First-principles data

| Formula | Symmetry | Case | Functional | Remark | Result | measured |
|---|---|---|---|---|---|---|
| Mg2NiIrO6 | R3 | neutral O vacancy, O-rich | r²SCAN+U | - | E_f 3.21 eV | - |
| ordered TiGe0.5Si0.5 | P2_1/m, No. 11 | - | r2SCAN meta-GGA | - | mean atomic volume 15.3 Å3/atom | - |
| Cu2Sr3Ge3 | Pnma, No. 62 | - | r2SCAN meta-GGA | - | mean atomic volume 24.5 Å3/atom | - |
| TaHoCa2O6 | P2_1/c, No. 14 | - | r2SCAN meta-GGA | - | elongation of the equilibrium crystal shape 1.03; flatness of the Wulff polyhedron 1.02; proportion of the equilibrium particle surface occupied by the dominant facet type 22 %; average surface energy of the equilibrium crystal shape 1.32 J/m^2; energy of formation of a 5 nm nanocrystal -3.357 eV atom⁻¹; Wulff shape sphericity Ψ 0.94 | - |
| PdYSi | Pmmn, No. 59 | - | r2SCAN meta-GGA | - | E_f -1.05 eV atom⁻¹ | - |
| In2Sc3Te6 | C2/m, No. 12 | P interstitial | r²SCAN+rVV10 | - | binding energy of a single interstitial P atom -1.05 eV; change in cell volume induced by one extra phosphorus atom 28.6 Å3; difference in total cell magnetic moment (with minus without one interstitial P atom) 0.00 μB | - |
| WO3 | P2_1/c, No. 14 | - | DD-r²SCANH with spin-orbit coupling | - | calculated electronic band gap 3.49 eV | WO3 (phase not stated): band gap 2.7 eV (indirect, approximate) |
| KSbP2Se6 | P2_1, No. 4 | - | HSE06 hybrid DFT | - | calculated min. direct gap 2.62 eV; calculated E_g^SOC 2.48 eV | - |
| LuGaO3 | P63cm | - | G0W0 with spin-orbit coupling | - | calculated electronic band gap 5.04 eV | - |
| wurtz-stannite CdAg2SiS4 | - | Mn substituting for Ag | the study of a defect (r²SCAN, against HSE06's band edges) | - | E_form (mid-gap Fermi level, growth conditions favoring the defect) 0.37 eV | - |
| scheelite-type BaWO4 | I41/a | - | r²SCAN+rVV10 | - | electron density-of-states effective mass 4.04 mₑ; m*_DOS,h 8.68 mₑ; closest approach in energy of the next band to the lowest conduction band in the vicinity of the CBM 0.00 eV; smallest principal value of the conduction-band effective mass tensor 1.83 mₑ; heaviest principal electron mass 6.72 mₑ; abs(E_c↑ − E_c↓) 0.00 eV | - |
| PtCs2Sb2 | Cmcm, No. 63 | - | r²SCAN+rVV10 | - | magnetization M 0.00 Bohr magnetons per atom | - |
| monoclinic wolframite NbScO4 | - | - | DD-r²SCANH with spin-orbit coupling | - | energy by which the lowest direct gap exceeds the band gap with the DD-r2SCANH functional 0.04 eV | - |
| (105) Ni2MgSi2 surface | I4/mmm, No. 139 | no spin | r2SCAN meta-GGA | - | surface energy σ 1.37 J/m^2 | - |
| Li4Hf3S8 | R-3m | - | r²SCAN+rVV10, without spin-orbit coupling, averaged at 300 K, over all directions | - | mean hole effective mass m_h* 1.08 mₑ | - |
| Fe23O25 | P-1, No. 2 | - | r²SCAN+U | - | shear modulus μ 68 GPa; tensile modulus 179 GPa | Fe0.92O (alloy, rock salt, Fm-3m): shear modulus 46.1 GPa (298 K, Hill average of single-crystal constants, resonance) |
| Sn4CoPr2 | Amm2, No. 38 | - | r²SCAN+rVV10 | 4f moments left out | magnetization M 0.00 Bohr magnetons per atom | - |
| (110) zinc-blende BiIn surface | - | - | r2SCAN meta-GGA | - | CO2 adsorption energy ΔE_ads in the molecular state from r2SCAN -0.14 eV | - |
| Pd8ZnSb2 | R-3c | - | r2SCAN meta-GGA | - | E_f -0.41 eV atom⁻¹ | - |
| AlHg2AgTe4 | I-42m, No. 121 | - | a fit to the RPA's screening (on r²SCAN's bands) | - | range-separation parameter of the model dielectric function 1.14 Å⁻¹ | - |
| ScCu2ErTe4 | P3m1, No. 156 | - | r²SCAN+rVV10 | - | shear modulus μ 27 GPa; tensile modulus 70 GPa | - |
| Ac3N2 | Fddd | - | r²SCAN+D4 | - | max. atomic moment 0.06 μB; magnetic polarization J 0.07 T; magnitude of the spin polarization at the Fermi level 11 % | - |
| Re3Fe | I4/mmm | - | r2SCAN meta-GGA | - | shear modulus μ 143 GPa; tensile modulus 373 GPa | - |
| GaZr3C2 | P6_3/mmc, No. 194 | neutral Ga-site vacancy | DFT (PBEsol) | - | vacancy-induced change in total magnetic moment 0.00 μB | - |
| La2C | Fd-3m | - | r2SCAN meta-GGA | the magnetic order is undecided | max. atomic moment 0.15 μB; magnetic polarization J 0.18 T; magnitude of the spin polarization at the Fermi level 53 % | - |
| SbAsSe3 | Pnma, No. 62 | Pb substituting for Sb | the study of a defect in HSE06 (with r²SCAN+rVV10's lattice and size correction) | - | donor level below the CBM (HSE06) 0.79 eV; HSE06 defect acceptor level above the VBM 0.21 eV; min(E_T − E_V, E_C − E_T) for the deepest defect level in HSE06 0.21 eV | - |
| InMg2AgTe4 | I-42m, No. 121 | - | the study of doping limits (r²SCAN+rVV10, against HSE06's band edges) | - | n-type dopability limit below the conduction-band minimum (CBM) 0.52 eV; VBM-referenced Fermi energy at the hole-doping limit 0.66 eV; higher of the two doping limits, each measured into the gap from its band edge 0.66 eV | - |
| (131) GaHfGe surface | Cmcm, No. 63 | slab: large | RPBE | - | ΔE_O (RPBE) -1.346 eV | - |
| NiNbSi | Pnma, No. 62 | - | r2SCAN meta-GGA | - | calculated density 7.43 g/cm^3; formation energy ΔE_cp relative to the most competing phases -48 meV atom⁻¹; cohesive energy E_c 5.99 eV atom⁻¹; N(E_F) 0.61 per eV per atom | - |
| Ag3Gd | Pmmn, No. 59 | - | r2SCAN meta-GGA | - | max. atomic moment 7.15 μB; magnetic polarization J 0.00 T; magnitude of the spin polarization at the Fermi level 0.00 %; energy gain of the FM state over the most stable alternative spin configuration -14 meV per magnetic atom | - |
| YbLiSb | Pnma, No. 62 | - | r²SCAN+rVV10 | - | E_f -1.06 eV atom⁻¹ | - |
| (010) AlZnAsSe surface | Pmn2_1, No. 31 | - | the study of adsorption in HSE06 (starting from r²SCAN's structures) | - | DFT-HSE06 adsorption energy of atomic sulfur 0.99 eV | - |